interstitial H in amorphous In-Ga-Zn-O with an In:Ga:Zn atomic ratio of 2:1:3, realization no. 1 of the 162-atom cell | HSE06 (relaxed in HSE06) (remark: a learned potential made the glass; the activation energy is too high, to judge by measurements) | migration energy for long-range transport measured from the global-minimum site, charge state +1 1.49 eV
O-vacancy defect in low-density a-InGaZnO₄ (4.75 g cm⁻³), realization no. 8 of the 168-atom cell | HSE06 hybrid DFT (remark: a learned potential made the glass; not checked against measurements; corrected for the glass's own relaxation; a lower path may be missing) | migration energy for long-range transport measured from the global-minimum site, charge state +2 1.55 eV
oxygen vacancy (V_O) in amorphous gallium zinc oxide with Ga:Zn = 2:1, realization no. 1 of the 168-atom cell | r2SCAN meta-GGA (remark: a learned potential made the glass; not checked against measurements) | migration energy for long-range transport measured from the global-minimum site, charge state +2 1.94 eV
interstitial H in amorphous In-Ga-Zn-O with an In:Ga:Zn atomic ratio of 5:1:6, realization no. 6 of the 162-atom cell | HISS (remark: a learned potential made the glass; the activation energy is too high, to judge by measurements) | migration energy for long-range transport measured from the global-minimum site, charge state +1 1.32 eV
interstitial H in amorphous In-Ga-Zn-O with an In:Ga:Zn atomic ratio of 10:1:1, realization no. 2 of the 177-atom cell | DD-PBE0 (remark: a learned potential made the glass; the activation energy is too high, to judge by measurements) | migration energy for long-range transport measured from the global-minimum site, charge state +1 1.72 eV
hydrogen interstitial (H_i) in amorphous Ga-Zn oxide with Ga:Zn = 1:5, realization no. 7 of the 150-atom cell | HSE06 hybrid DFT (remark: a learned potential made the glass; the activation energy is too high, to judge by measurements) | migration energy for long-range transport measured from the global-minimum site, charge state +1 1.41 eV
V_O defect in amorphous Ga₂O₃, realization no. 2 of the 180-atom cell | HSE06 (relaxed in HSE06) (remark: a learned potential made the glass; not checked against measurements) | migration energy for long-range transport measured from the global-minimum site, charge state +2 1.84 eV
V_O in amorphous In-Ga-Zn-O (In:Ga:Zn = 1:4:1 at. ratio), realization no. 4 of the 174-atom cell | r2SCAN meta-GGA (remark: a learned potential made the glass; not checked against measurements) | migration energy for long-range transport measured from the global-minimum site, charge state +2 0.99 eV
hydrogen interstitial (H_i) in amorphous In-Ga oxide with In:Ga = 2:1, realization no. 4 of the 180-atom cell | HISS (remark: a learned potential made the glass; the activation energy is too high, to judge by measurements) | migration energy for long-range transport measured from the global-minimum site, charge state +1 1.21 eV
hydrogen interstitial (H_i) in amorphous In-Ga oxide with In:Ga = 1:1, realization no. 4 of the 180-atom cell | HSE06 hybrid DFT (remark: a learned potential made the glass; the activation energy is too high, to judge by measurements) | migration energy for long-range transport measured from the global-minimum site, charge state +1 1.50 eV
V_O in amorphous In-Ga-Zn-O (In:Ga:Zn = 1:3:6 at. ratio), realization no. 8 of the 154-atom cell | r2SCAN meta-GGA (remark: a learned potential made the glass; not checked against measurements) | migration energy for long-range transport measured from the global-minimum site, charge state +2 1.05 eV